Task: estimate the rVV10 result for Sb2N2TeSe in P-1.
Answer: average electron effective mass 0.84 m0

Q: What does PBEsol give for hexagonal cesium dibromoiodate(I) (CsIBr₂) in P6₃/mmc, no. 194?
A: The average electron effective mass is 0.99 m0.

Q: What does PBEsol+D3(BJ) give for monoclinic Mg₈SSeTe₆ in Pm, no. 6?
A: The average electron effective mass is 0.19 m0.

Task: estimate the PBEsol result for tetragonal GaNaO₄Sn in I4̄, no. 82.
Answer: average electron effective mass 0.39 m0

Task: estimate the LMBJ result for rhombohedral zinc silicon nitride (ZnSiN₂) in R3m, no. 160.
Answer: average electron effective mass 0.30 m0

Q: What does r2SCAN+D4 give for monoclinic CdPSeTe₂ in C2/m, no. 12?
A: The average electron effective mass is 0.38 m0.

Q: What does HSE06 give for BaMgN12 in F222?
A: The average electron effective mass is 0.73 m0.

Q: What does r²SCAN give for monoclinic AgCoSSe in Cm, no. 8?
A: The average electron effective mass is 0.39 m0.